Simulation summary

crystal	symmetry	functional	remark	electron effective mass m* [m_0]
cesium lutetium cadmium sulfide CsLuCdS3	Cmcm, #63	r2SCAN	doubtful	0.59